Computed values

We ran r²SCAN on Cu1 Mg1 Pt1 Ti1 (space group F-43m) and found that its wavelength (dip in reflectance) is 440 nm and its reflectance (dip in reflectance) is 34 %.
When Co1 Ni1 Si2 Y1 (space group I-4m2) is calculated with r²SCAN, the wavelength (dip in reflectance) is 500 nm and the reflectance (dip in reflectance) is 35 %.
We ran r²SCAN on Cr1 Zn3 (space group I4/mmm) and found that its magnetic moment is 0.00 μB/atom.
We ran HSE on Sr5Pa5O18 (space group P-1) and found that its calculated least direct gap is 0.46 eV.
We ran r²SCAN on Al1 Ca2 Ni6 Si1 (space group R-3) and found that its mean Bader charge (Ca) is 1.38 e, its mean Bader charge (Ni) is -0.73 e, its mean Bader charge (Al) is 1.50 e and its mean Bader charge (Si) is 0.10 e.
When O7 P2 Sn1 (space group P2_1/c) is calculated with r²SCAN, the energy above hull is 0.0 meV/atom, the cohesive energy is 5.23 eV/atom, the density is 3.55 g/cm³ and the formation energy with spin-orbit coupling is -2.233 eV/atom.
We ran r²SCAN on Al1 B4 V1 (space group Immm) and found that its quadrupole coupling size (Al) is 2.72 MHz, its highest NQR line (Al) is 0.803 MHz, its field gradient Vzz (B) is 0.91 ×10²¹ V/m², its field gradient's asymmetry (B) is 0.30, its quadrupole coupling size (B) is 0.895 MHz and its highest NQR line (B) is 0.454 MHz.
We ran r²SCAN on Fr2 O12 Te3 Ti1 (space group R-3m) and found that its volume is 14.8 Å³/atom.
We ran r²SCAN on La6 Rh2 Sn1 (space group C2/m) and found that its mean Bader charge (La) is 0.87 e, its mean Bader charge (Rh) is -1.67 e and its mean Bader charge (Sn) is -1.91 e.
When Ca2 Ir1 O4 (space group I4_1/acd) is calculated with r²SCAN, the site moments (Ir) is 0.47 μB.
We ran r²SCAN on Sr2CdWO6 (space group P21/c) and found that its electron mass (along b) is 1.4 m_e, its electron mass (at 14° from c) is 2.0 m_e and its electron mass (at 14° from the normal to the bc plane) is 5.3 m_e.
When HoPtGa (space group Pnma) is calculated with r²SCAN, the elastic constant (C44) is 59.8 GPa, the elastic constant (C55) is 16.4 GPa and the elastic constant (C66) is 29.3 GPa.